DFT results

Ca2MnNbO6 [P21/c] | r²SCAN+U | mean electron effective mass: 0.64 m_e
PuNpRb2Se4 [P2/m] | r²SCAN+rVV10 | magnetisation: 0.41 T